amorphous Si3N4 with 4.3×10¹⁴ cm⁻² NH2 and 4.3×10¹⁴ cm⁻² NH, reaction N-H* + PCl3 → N-PCl2* + HCl, 1.16 nm² cell, gas at 10 Pa / transition-state theory on HSE06-D3(BJ)//r2SCAN+rVV10 (remark: not checked against measurements; its edge-sharing tetrahedra may be unusually reactive; one patch of a glass that a learned potential made; the adsorbed by-product has given its proton to another atom; the slab has a lower form) / Arrhenius activation energy for desorption of the gaseous product at 250 °C 1.22 eV / decadic logarithm of the rate constant for release of the gaseous product from the surface in s⁻¹ at 250 °C 4.5
amorphous SiO2 surface bearing 4.1 OH groups per nm², reaction O-H* + Ru(EtCp)2 → O-Ru(EtCp)* + EtCpH (Ru(EtCp)2 = bis(ethylcyclopentadienyl)ruthenium) at a full inhibitor layer of butyltrihydroxysilane (bound by Si(nBu)(OH)3 + H* → SiC4H11O2* + H2O; 2.8 per nm²), less one molecule per cell,, 1.45 nm² cell, gas at 10 Pa / transition-state theory on r2SCAN+rVV10 (remark: not checked against measurements; one patch of a glass that a learned potential made; the separated products may be too high; the slab has a lower form; with estimated vibrations) / Arrhenius activation energy for desorption of the gaseous product at 250 °C 1.00 eV / log10 of the prefactor of desorption of the gaseous product in s⁻¹ at 250 °C 17.7 / decadic logarithm of the rate constant for release of the gaseous product from the surface in s⁻¹ at 250 °C 8.1